First-principles data

HfO2 (space group Pca21), Ti on Hf's site next to interstitial H, charge -3, spin 1, about C1 symmetry, nucleus: Hf with 7 O at 2.04 to 2.28 Å, 3.51 Å from the atom with the most spin by r2SCAN on HSE06 geometries (remark: hardly checked against measurements for such a metal; the electron may be partly the host's own; the isotropic part lacks core polarization) -> ¹⁷⁷Hf Fermi contact hyperfine interaction 1.97 MHz, ¹⁷⁷Hf dipolar HFC A_dip (A∥ = A_iso + 2A_dip) 0.13 MHz
HZO (space group Pc), (W(Hf)–H(i)) defect complex, polar orthorhombic phase, Hf and Zr in alternate (001) planes, charge +1, spin 1, about C1 symmetry, nucleus: Hf with 7 O at 2.04 to 2.26 Å, 3.48 Å from the atom with the most spin by r2SCAN on HSE06 geometries (remark: hardly checked against measurements for such a metal; the isotropic part lacks core polarization) -> ¹⁷⁷Hf Fermi contact hyperfine interaction 6.35 MHz, ¹⁷⁷Hf dipolar HFC A_dip (A∥ = A_iso + 2A_dip) 0.33 MHz